Formula  Symmetry  Method  Result
OsBr2Cl6  P2_1/c  r2SCAN+rVV10  mean electron effective mass 5.90 m_e
ZrTaMn  Imma  r2SCAN  shear modulus 66.5 GPa; Young's modulus 169 GPa; Poisson ratio 0.27; density 9.98 g/cm³; hydrostatic bulk modulus 120 GPa; universal anisotropy index 0.13
SrZnOS  Cmcm  r2SCAN  electron density of states mass 0.61 m_e; effective density of conduction states at 300 K 1.2e+19 per cm³; distance to the next conduction band 0.84 eV; hole mass 0.80 m_e; hole density of states mass 0.93 m_e; effective density of valence states at 300 K 2.3e+19 per cm³
Ba5GaI5  C2/m  r2SCAN+rVV10  field gradient Vzz (Ga) 2.52 ×10²¹ V/m²; field gradient's asymmetry (Ga) 0.53; quadrupole coupling size (Ga) 10.4 MHz; highest NQR line (Ga) 5.45 MHz
IrSbSe  Pca2_1  r2SCAN shifted to the HSE06 gap  calculated onset above band gap 0.48 eV; onset of direct absorption at 10 per μm 2.34 eV; direct absorption at 589 nm 3.0 per μm; efficiency of an ideal solar cell 0.5 μm thick by direct absorption 16.0 %
AuTe2Cl  Cmcm  HSE06  calculated band gap with spin-orbit coupling 0.00 eV
C16H18N2O  P-1  r2SCAN+rVV10  elastic constant (C44) 4.1 GPa; elastic constant (C55) 3.2 GPa; elastic constant (C66) 6.2 GPa; elastic constant (C14) 0.1 GPa; elastic constant (C15) 1.7 GPa; elastic constant (C16) -2.1 GPa
Ca4AgIn12  Im-3m  r2SCAN  colour CIELAB (L*) 90; colour CIELAB (a*) 0.00; colour CIELAB (b*) 4; colour CIELAB (C*) 4
RhClF8  P-1  HSE06  calculated band gap 2.00 eV
Sc3Cu7Zn2  R-3m  r2SCAN  wavelength (dip in reflectance) 450 nm; reflectance (dip in reflectance) 41 %
Y5BiSe5  C2/m  r2SCAN+rVV10  electrons per atom (filled shells, Y 4d) 2.0; electrons per atom (filled shells, Bi 6s) 1.5; band centre from the Fermi level (filled shells, Bi 6s) -11.87 eV; electrons per atom (filled shells, Bi 6p) 3.8; band centre from the Fermi level (filled shells, Bi 6p) -3.14 eV; electrons per atom (filled shells, Se 4p) 4.7
CoIr2Al3  P4/mmm  r2SCAN  elastic constant (C11) 399 GPa; elastic constant (C12) 143 GPa; elastic constant (C13) 147 GPa; elastic constant (C33) 386 GPa; elastic constant (C44) 147 GPa; elastic constant (C66) 147 GPa
ScNi2In  Fm-3m  r2SCAN  absorption of a small sphere in water (400 to 700 nm) 21 μm²/μm³; absorption of a small sphere in water (700 to 1350 nm) 6.7 μm²/μm³
SrB2S4  Cccm  r2SCAN  hole mass (along b) 0.53 m_e; hole mass (along a) 0.87 m_e; hole mass (along c) 1.3 m_e
YTaPt2Sn2  Pmn2_1  r2SCAN  distance to the next valence band 0.07 eV
AgGeTe2  Pmn2_1  r2SCAN+rVV10  interband ε2 (3 eV) 8.6; interband ε2 (5 eV) 9.7
Zr3Ni2Rh2As4  Pm  r2SCAN  bulk modulus 151 GPa
UAt4  C2/m  r2SCAN+rVV10  electrons per atom (filled shells, U 6d) 2.4; band centre from the valence band top (filled shells, U 6d) -2.88 eV; electrons per atom (filled shells, U 5f) 2.9; band centre from the valence band top (filled shells, U 5f) -0.53 eV; electrons per atom (filled shells, At 6p) 5.1; band centre from the valence band top (filled shells, At 6p) -1.74 eV
Tb4FeGa12  Im-3m  r2SCAN  nearest neighbours (Fe–Ga) 2.48 Å; nearest neighbours (Ga–Ga) 2.79 Å; nearest neighbours (Tb–Ga) 3.02 Å
MgCdTeSe  R3m  r2SCAN+rVV10 shifted to the HSE06 gap  calculated onset above band gap 0.10 eV; onset of direct absorption at 10 per μm 3.45 eV; direct absorption at 589 nm 1.6 per μm; efficiency of an ideal solar cell 0.5 μm thick by direct absorption 21.5 %
Pt2Zn13  P-1  r2SCAN  bulk modulus 90 GPa
C4H16ClN8NpO6  C2/c  r2SCAN+rVV10  magnetisation 0.068 T
RbPb2Br5  I4/mcm  r2SCAN+rVV10  electrons per atom (filled shells, Rb 4p) 6.0; band centre from the valence band top (filled shells, Rb 4p) -9.19 eV; electrons per atom (filled shells, Pb 6s) 2.0; band centre from the valence band top (filled shells, Pb 6s) -6.36 eV; electrons per atom (filled shells, Pb 6p) 1.4; electrons per atom (filled shells, Br 4p) 5.5
Rb2CdP2Se6  P21/c  r2SCAN+rVV10  electron mass (along b) 0.57 m_e; electron mass (at 11° from a) 1.1 m_e; electron mass (at 11° from the normal to the ab plane) 1.2 m_e